DFT results

Cu<sub>2</sub>O(100) with a bridging OH density of 5.6 nm⁻², as a model of the native oxide on Cu, reaction O-H* + Ru(tmm)(CO)3 → O-Ru(CO)3(tmm·H)* (Ru(tmm)(CO)3 = tricarbonyl(trimethylenemethane)ruthenium) at a full inhibitor layer of butylphosphonic acid (bound by BuPO3H2 + OH* → PC4H10O3* + H2O; 5.6 per nm²), less one molecule per cell,, cell footprint 1.43 nm², gas pressure set to 10 Pa | transition-state theory on r²SCAN+rVV10 (remark: not checked against measurements; from a constrained structure, not a true saddle; the final products' energy is unknown; the reference layer relaxed to a lower form; with estimated vibrations) | log10 of the site-normalised net rate (s⁻¹) at 150 °C, parallel reactions not considered -53.6 | log10 of the site-normalised net rate (s⁻¹) at 250 °C, parallel reactions not considered -43.5 | log10 of the site-normalised net rate (s⁻¹) at 350 °C, parallel reactions not considered -36.6
amorphous Ta2O5 with 4.7 OH per nm², tetrakis(tert-butoxo)hafnium adsorbed, 1.27 nm² cell | transition-state theory on r²SCAN+rVV10 (remark: not checked against measurements; crowded by its periodic images; one patch of a glass that a learned potential made; the slab has a lower form) | activation energy for molecular desorption from the Arrhenius equation at 250 °C 2.30 eV | log10 of the pre-exponential factor for molecular desorption in s⁻¹ at 250 °C 22.0 | common logarithm of k<sub>des</sub> in s⁻¹ for the molecularly adsorbed species leaving intact at 150 °C -5.4 | common logarithm of k<sub>des</sub> in s⁻¹ for the molecularly adsorbed species leaving intact at 250 °C -0.2 | common logarithm of k<sub>des</sub> in s⁻¹ for the molecularly adsorbed species leaving intact at 350 °C 3.4 | common logarithm of k<sub>des</sub> in s⁻¹ for the molecularly adsorbed species leaving intact at 450 °C 5.9
Ir(111) with one fcc-bound O atom per four top-layer Ir atoms (2×2 periodicity), surface O atom (bonded to Ir, and to B of the adsorbate; 0.8 Å above the adsorbate-free surface's top heavy atom) beside reacted B2H6 (split into B2H4 (on Ir and O) and 2 × H (on Ir)), θ = 0.98 nm⁻² | RPBE ΔSCF on r²SCAN+rVV10 geometries (remark: its lab check passed, but had no case like this; other products may be lower) | binding energy of the O 1s photoemission line (zero at the Fermi level, calibrated using one measured line) 529.42 eV
coherent epitaxial Ir film on Ti(0001) | rev-vdW-DF2 (remark: the same calculation in r2SCAN+rVV10 missed its lab check on wetting; the slab's magnetism may be an artefact) | ΔE per atom for adding monolayer 1 from unstrained bulk metal (< 0 for wetting) -0.90 eV | differential formation energy per atom of monolayer 2 (reference: unstrained bulk metal) 0.96 eV | differential formation energy per atom of monolayer 3 (reference: unstrained bulk metal) 0.25 eV | excess surface energy of the monolayer-covered substrate over the bare substrate, bulk-metal reference -1.96 J/m² | monolayer binding energy per adatom, relative to atoms in vacuum, for the first ML (> 0 if bound) 8.61 eV | energy change per atom on swapping the first monolayer with the substrate's outermost layer 0.01 eV
Si<sub>0.5</sub>Ge<sub>0.5</sub>(001) 2×1, H-covered, strained to Si, −2.0%, reaction H* + H* → H2(g) (recombinative desorption) at neighbouring atoms of two dimers in one row (Ge-H and Ge-H), cell cross-section 2.36 nm² parallel to the surface | rev-vdW-DF2//r²SCAN+rVV10 (remark: not checked against measurements; one random arrangement of the alloy) | reaction energy to the separated products 1.56 eV
tetragonal GeSi<sub>3</sub> (P-4m2), vanadium on the Si site, ordered alloy, host site 2g (neighbors: 2 × Si, 2 × Ge, ⟨d⟩ = 2.38 Å) | r²SCAN with HSE06 band edges (remark: this method missed its lab check) | most positive stable charge 0.00 e | lowest charge state that is stable -1 e
hydroxylated monoclinic HfO2(-111), with 2.3 terminal OH, 2.3 bridging OH and 2.3 H2O per nm² | r²SCAN+rVV10 (remark: a thin slab's edges, which may be those of its other face) | VBM energy with respect to the vacuum level -6.57 eV | E<sub>CBM</sub> − E<sub>vac</sub> -1.72 eV
low-density amorphous InGaZnO<sub>4</sub> (5.53 g/cm³), O atom (bonded to 1 In, 2 Ga and 1 Zn at 1.90 to 2.24 Å), quenched, defect-free, sample ID 1 | HSE06 on r²SCAN geometries (remark: such values missed their lab check; a learned potential made the glass) | oxygen-17 quadrupolar coupling C_Q 2.43 MHz
wurtzite-type AlN with yttrium substituted on 8.33% of the cation sites, (0001) film, ε<sub>xx</sub> = ε<sub>yy</sub> = -3%, single SQS cell (Al<sub>44</sub>Y<sub>4</sub>N<sub>48</sub>), single ferroelectric domain | r²SCAN+rVV10 (remark: not checked against measurements) | C<sub>11</sub> 399 GPa | C<sub>12</sub> 177 GPa | C<sub>13</sub> 126 GPa | C<sub>33</sub> 400 GPa | C<sub>44</sub> 92 GPa
Ga<sub>2</sub>O<sub>3</sub> in the amorphous phase, O atom (bonded to 3 Ga; 3.31 Å from the defect) at an O vacancy holding one H (charge +1; as H on metal; the missing O was bonded to 3 Ga; nearest metals Ga at 1.8 Å, Ga at 1.9 Å, Ga at 2.4 Å, Ga at 3.3 Å and Ga at 3.6 Å) | r²SCAN (remark: such values missed their lab check; a learned potential made the glass) | oxygen-17 quadrupolar coupling C_Q 5.71 MHz | quadrupolar asymmetry 0.81
amorphous SiO<sub>2</sub> with 4.1 OH per 100 Å² of surface, reaction CoCp(CO)2 → Co(C5H5)(CO)* + CO (CoCp(CO)2 = dicarbonyl(cyclopentadienyl)cobalt), cell footprint 1.45 nm² | optB88-vdW//r²SCAN+rVV10 (remark: not checked against measurements; one patch of a glass that a learned potential made; the slab has a lower form) | reaction energy from the separated reactants to the adsorbed products 1.01 eV | reaction energy including product desorption, relative to the separated reactants 1.25 eV | energy cost of desorbing the volatile by-product 0.23 eV
gas-phase dissociation SiMe2(SH)⁺ → SiMe2⁺ + SH | ωB97M-V//ωB97X-D3(BJ) (remark: not checked against measurements) | fragmentation energy at 0 K 4.34 eV
amorphous WO3 with 4.1 OH per nm² (a model of tungsten's native oxide) versus amorphous SiO2 with 4.1 OH per nm², initial uptake of dicarbonyl(cyclopentadienyl)(ethyl)ruthenium with no inhibitor, precursor at 10 Pa | transition-state theory on r²SCAN+rVV10 (no better than guessing on published processes) (remark: this method missed its lab check on sticking probabilities; first steps on ideal surfaces, not a film's selectivity; one patch of a glass that a learned potential made; the slab has a lower form; this approach missed its lab check on selectivity; uptake on SiO2 is rough; uptake on oxidised W may be too low) | log10 of the uptake rate ratio, surface-oxidized W versus SiO<sub>2</sub>, 150 °C 2.1 | log10 of the uptake rate ratio, surface-oxidized W versus SiO<sub>2</sub>, 250 °C 1.7 | log10 of the uptake rate ratio, surface-oxidized W versus SiO<sub>2</sub>, 350 °C 1.5
gas-phase reaction BH2Br → BH2 + Br | ωB97M-V//PBE0-D3(BJ) (remark: not checked against measurements) | ΔH<sub>diss</sub>(298 K) of the bond 442.8 kJ mol⁻¹ | reaction free energy at 298 K and 1 bar 406 kJ mol⁻¹ | reaction free energy at 500 K and 1 bar 381 kJ mol⁻¹ | reaction free energy at 700 K and 1 bar 355 kJ mol⁻¹
H at an interstitial site in amorphous In-Ga-Zn oxide (In:Ga:Zn = 4:1:1 at. ratio), q = +1, hydroxyl site: O coordinated by Zn (2.08 Å), In (2.17 Å), In (2.31 Å), next O 1.64 Å away from H | r²SCAN (remark: a learned potential made the glass; this method's wavenumbers just missed their lab check) | harmonic ν(O-H) 2860 1/cm | d_O-H 1.009 Å | net atomic charge of H from Bader analysis 0.61 e
decomposition of adsorbed Co(CO)<sub>3</sub>(NO) to adsorbed Co(CO)<sub>2</sub>(NO) and adsorbed CO on Al/Co-terminated CoAl(110) | RPBE//rev-vdW-DF2 | E<sub>a</sub> from the adsorbed reactant 0.00 eV | transition-state energy relative to the gas-phase reactant -1.10 eV
the aqueous oxidation of the Ge-Si bond of GeH2(SiH3)-SiH3 (a cluster model of SiGe) by peracetic acid with HF, 3 further explicit waters, etchant at 1 mol/L, its parts already together, one-step oxidation | r²SCAN-D4/SMD//B3LYP-D4 (remark: this method missed its lab check; the change with temperature is unreliable; ωB97M-V's barriers for Ge and SiGe are far above those from measured etch rates) | base-10 logarithm of the per-bond Eyring rate in s⁻¹ at 80 °C and a pre-associated etchant concentration of 1 mol L⁻¹ 0.9
reaction Ru(dmpd)* + O* → Ru* + CH3C(CH2)CHC(CH3)CH2O* on Ru(10-11), dmpd: 2,4-dimethylpentadienyl | rev-vdW-DF2 (remark: this method missed its lab check; the saddle is only one stage's, and another may be higher; a much lower path may exist; DFT didn't follow the whole path) | activation barrier with respect to the separately adsorbed reactants 3.14 eV
atomic oxygen adsorbed on the clean (111) facet of Pd, θ = 0.95 nm⁻² | rev-vdW-DF2 (remark: the same calculation in r2SCAN+rVV10 missed its lab check) | adsorbate binding energy E<sub>b</sub> (more negative = stronger binding) -4.55 eV | adsorption energy relative to ½ O<sub>2</sub> -1.47 eV
bare C54-TiSi2(001), reaction MoCl5 → MoCl4* + Cl* at a full inhibitor layer of aniline (bound by aniline → C6H6N* + H*; 4.5 per nm²), 1.57 nm² cell | optB88-vdW//r²SCAN+rVV10 (remark: not checked against measurements; other bonds change too; the inhibitors move aside, over an unknown barrier; the slab has a lower form) | reaction energy from the separated reactants to the adsorbed products 0.01 eV
atomic O adsorbed on GaN(0001), with H on three in four of the top Ga atoms, θ = 0.95 nm⁻² | rev-vdW-DF2//r²SCAN+rVV10 (remark: not checked against measurements; the slab has an unscreened polarization field; at best metastable, as a reacted form is lower in r2SCAN+rVV10; a bond of the surface opens) | adsorbate binding energy E<sub>b</sub> (more negative = stronger binding) -2.33 eV | adsorption energy relative to ½ O<sub>2</sub> 0.75 eV
parallel bilayer of HfS2 on ZrS2 in AbC CaB stacking, site letters run upward, cations lowercase and anions uppercase, layers constrained to equal in-plane lattice constants | optB86b-vdW (remark: not checked against measurements) | electrostatic potential difference (vacuum above minus vacuum below) 38.7 mV
O-atom transfer VOCl<sub>3</sub>(g) + CO(g) → VCl<sub>3</sub>(g) + CO<sub>2</sub>(g) | ωB97M-V//ωB97X-D3(BJ) (remark: this method missed its lab check on transition metals' reaction enthalpies) | reaction enthalpy ΔH<sub>r</sub> (298 K) -54.0 kJ mol⁻¹ | free enthalpy of reaction Δ<sub>r</sub>G at 100 °C and 1 bar -59.4 kJ mol⁻¹ | free enthalpy of reaction Δ<sub>r</sub>G at 200 °C and 1 bar -60.2 kJ mol⁻¹ | free enthalpy of reaction Δ<sub>r</sub>G at 300 °C and 1 bar -60.8 kJ mol⁻¹ | free enthalpy of reaction Δ<sub>r</sub>G at 400 °C and 1 bar -61.3 kJ mol⁻¹
gas-phase dissociative ionization e⁻ + Sn(tBu)(NMe2) → Sn(NMe2)⁺ + tBu + 2 e⁻ | B2GP-PLYP-D3(BJ)//ωB97X-D3(BJ) (remark: not checked against measurements) | E<sub>th</sub> (thermochemical, 0 K) 8.18 eV
bare cobalt(0001), (benzene)(1,3-cyclohexadiene)ruthenium adsorbed, cell footprint 0.84 nm² | r²SCAN+rVV10 (remark: crowded by its periodic images; the adsorbed molecule has a nearly broken bond) | molecular adsorption energy (negative if bound) -2.34 eV
Cu_i in amorphous Zn<sub>2</sub>SiO<sub>4</sub>, average of the lowest-energy sites of the cells | PBEsol on r²SCAN geometries (remark: not checked against measurements; a learned potential made the glass) | (2+/1+) defect level above the top of the valence band 0.75 eV
formation of H<sub>2</sub>O and GeH<sub>2</sub>(OH)(SiH<sub>3</sub>) from H<sub>2</sub>O<sub>2</sub> and SiH<sub>3</sub>(GeH<sub>3</sub>) in aqueous solution, undissociated solutes at 1 mol L⁻¹ in pure water, no explicit solvent molecules | DLPNO-CCSD(T)/CBS//B3LYP-D4 plus ωB97M-V/SMD solvation (remark: checked against only a few measurements) | reaction Gibbs energy Δ<sub>r</sub>G at 25 °C -360.5 kJ mol⁻¹
ferroelectric o-phase (Pca21) Hf<sub>0.5</sub>Zr<sub>0.5</sub>O<sub>2</sub> (001) layer between two grounded Ti-terminated TiN (111) contacts, 8 cation planes thick, ordered alloy, at -2% biaxial strain, rock-salt TiN strained to fit the film, abrupt single-domain model, polarization counted from cubic fluorite, at the interface that the polarization points away from | r²SCAN+rVV10 (remark: not checked against measurements) | interfacial Zr–Ti contact density (Zr in the film, Ti in the electrode) 13.1 per nm² | shortest distance from a film zirconium atom to an electrode titanium atom 2.99 Å | average Zr(film)–Ti(electrode) bond length 3.40 Å
surface-bound HCN on silicon-terminated NiSi<sub>2</sub>(111) | detailed balance with unit sticking on rev-vdW-DF2 (remark: this method missed its lab check on binding energies) | log₁₀ of the desorption rate coefficient in s⁻¹ at 200 °C 8.5 | log₁₀ of the desorption rate coefficient in s⁻¹ at 300 °C 9.9 | log₁₀ of the desorption rate coefficient in s⁻¹ at 400 °C 10.9
CF<sub>3</sub>C(O)<sub>2</sub>CHC(O)O/Cu(111) | rev-vdW-DF2 | net Bader charge of the adsorbate -2.11 e | adsorption-induced work function shift Δφ for a surface area of 1.41 nm² per adsorbate 0.71 eV | highest harmonic wavenumber of the adsorbate 3037 1/cm
initially bare TiN(100), after adsorbing 5.6 Br per nm², 0.71 nm² cell | r²SCAN+rVV10 (remark: from a provisional projection) | mean ICOHP for Br-Ti pairs where the added Br binds to 1 Ti -4.30 eV | average Br–Ti ICOBI of added Br atoms coordinated to 1 Ti 0.96
diamond cubic silicon, In<sub>Si</sub>–Ga<sub>Si</sub> complex, charge -1, spin 1/2, about C3v symmetry, nucleus: Ga with 3 Si at 2.36 to 2.37 Å and 1 In at 2.68 Å, part of the defect and with the most spin | DD-PBE0 on HSE06 geometries | atomic spin population (Voronoi partitioning) 0.257 electrons